DFT results

*NH3 → *NH2 + *H on (CH3)3CN*-precovered Mo(110), 1.7 (CH3)3CN* nm⁻² (lateral cell area: 1.75 nm²) was studied in r2SCAN+rVV10//rev-vdW-DF2 (remark: the same calculation in rev-vdW-DF2 missed its lab check on clean surfaces' barriers; any barrier to entering the layer is left out), where its saddle-point energy with respect to the gaseous reactant equals -0.42 eV.
HCOOH* → HCOO* + H* on EtCp-precovered Ru(0001) (1.3 EtCp/nm²) (lateral cell area: 1.59 nm²) was studied in rev-vdW-DF2 (remark: this method missed its lab check on clean surfaces' barriers; any barrier to entering the layer is left out), where its saddle-point energy with respect to the gaseous reactant equals -0.60 eV.
Within RPBE//rev-vdW-DF2, the elementary step SiCl(CH3)3* + * → SiCl(CH3)2* + CH3* on Ir(111) (remark: a lower path, on which other bonds change too, may exist) is found to have a saddle-point energy with respect to the gaseous reactant of 1.92 eV.
Within RPBE//rev-vdW-DF2, the loss of one N(CH3)2 ligand from Al(N(CH3)2)2(acac)* to form Al(N(CH3)2)(acac)* and N(CH3)2* on the Al/Sc termination of Al3Sc(111) (acac: acetylacetonate) is found to have a saddle-point energy with respect to the gaseous reactant of 0.89 eV.
cyclo[CH(SiI3)CHCHCHCH]* → Cp(ads) + SiI3* on the Si-terminated (10-12) surface of TaSi2 was studied in RPBE//rev-vdW-DF2, where its saddle-point energy with respect to the gaseous reactant equals 1.16 eV.
the reaction Rh(acac)(cod)* → Rh(cod)* + acac* on Rh(111) precovered with 10.2 H per nm² (1.57 nm² cell, acac: acetylacetonate, cod: 1,5-cyclooctadiene) was studied in r2SCAN+rVV10//rev-vdW-DF2 (remark: the same calculation in rev-vdW-DF2 missed its lab check on clean surfaces' barriers; any barrier to entering the layer is left out; DFT didn't follow the whole path; the slab's lower magnetic state isn't used), where its saddle-point energy with respect to the gaseous reactant equals -2.58 eV.
Within r2SCAN+rVV10//rev-vdW-DF2, the reaction Ni(iPr-dad)2* → Ni(iPr-dad)* + iPr-dad* on Ni-terminated δ-Ni2Si(100) (axes b < a < c) (iPr-dad: 1,4-diisopropyl-1,4-diazabutadiene) (remark: the same calculation in rev-vdW-DF2 missed its lab check) is found to have a saddle-point energy with respect to the gaseous reactant of -1.75 eV.
the reaction CO2* → CO* + O* on Al/Ni-terminated NiAl(110) precovered with 4.3 CO per nm² (lateral cell area: 0.94 nm²) was studied in optB88-vdW//rev-vdW-DF2 (remark: the same calculation in rev-vdW-DF2 missed its lab check on clean surfaces' barriers; any barrier to entering the layer is left out; the saddle is mainly another motion than the bond's breaking), where its saddle-point energy with respect to the gaseous reactant equals -0.31 eV.
the reaction SiCl2I2* → SiClI2* + Cl* on Si/Ti-terminated C54-TiSi2(131) (axes a < b < c) was studied in r2SCAN+rVV10//rev-vdW-DF2 (remark: the same calculation in rev-vdW-DF2 missed its lab check; it probably has a faster way to split), where its saddle-point energy with respect to the gaseous reactant equals -2.50 eV.
Within RPBE//rev-vdW-DF2, the reaction SiClI3* → SiClI2* + I* on Si-terminated hexagonal MoSi2(10-11) (remark: the saddle has no imaginary mode on a rigid slab) is found to have a saddle-point energy with respect to the gaseous reactant of 0.67 eV.
the loss of iodine from SiI3OC(CH3)(CHC(CH3)(O))* to form SiI2OC(CH3)(CHC(CH3)(O))* and I* on the RuSi(110) facet (CsCl-type, Ru/Si-terminated) was studied in RPBE//rev-vdW-DF2 (remark: it probably has a faster way to split), where its saddle-point energy with respect to the gaseous reactant equals 1.09 eV.
Al(C2H5)2(acac)* decomposition to Al(C2H5)2* and acac* over Al/Co-terminated CoAl(110) (acac: acetylacetonate) was studied in RPBE//rev-vdW-DF2 (remark: the program warned about an electronic state; DFT didn't follow the whole path), where its saddle-point energy with respect to the gaseous reactant equals 1.58 eV.
the cleavage of the N,N'-dimethylacetamidinate ligand from adsorbed AlH2(Me-amd) on Al/Ir-terminated IrAl(110) (both fragments remaining adsorbed) (Me-amd: N,N'-dimethylacetamidinate) was studied in RPBE//rev-vdW-DF2 (remark: the barrier may be far too high, as the path may not begin at the reactant's lowest pose; DFT didn't follow the whole path), where its saddle-point energy with respect to the gaseous reactant equals -0.65 eV.
Within RPBE//rev-vdW-DF2, CH3NH2_ads → CH3NH_ads + H_ads on silicon-terminated NbSi2(10-12) is found to have a saddle-point energy with respect to the gaseous reactant of 0.57 eV.
the reaction Cu(dmap)2* → Cu(dmap)* + dmap* on Al-terminated θ-CuAl2(001) precovered with 15.9 Al per nm² (1.83 nm² cell, dmap: 1-dimethylamino-2-propoxide) was studied in r2SCAN+rVV10//rev-vdW-DF2 (remark: the same calculation in rev-vdW-DF2 missed its lab check on clean surfaces' barriers; the surface itself rearranges), where its saddle-point energy with respect to the gaseous reactant equals -4.41 eV and its transition-state energy relative to that on the clean surface, both referenced to the gas phase equals 0.24 eV.
the decomposition of adsorbed SiBr2Cl2 to adsorbed SiBr2Cl and adsorbed Cl on silicon-terminated TiSi(210) (indexed with b < c < a) was studied in RPBE//rev-vdW-DF2 (remark: only an estimate, as no saddle converged), where its saddle-point energy with respect to the gaseous reactant equals 0.69 eV.